Within HSE06, an O vacancy near the interface of HfO2/SiO2 on Si(001) (model 2) (1.0 Å into the amorphous SiO2 from interface 1, the upper (001) face of Si against SiO2) (remark: one site in one model; shallow levels aren't counted) is found to have a single stable charge state over the full range of E_F in the Si gap of 0.00 e.
an O vacancy in the interface region of SiO2 on Si(001), model 3 (distance to interface 1 = 0.4 Å, in a-SiO2, Si coordination number 2) was studied in HISS (remark: one site in one model; shallow levels aren't counted), where its single stable charge state over the full range of E_F in the Si gap equals 0.00 e.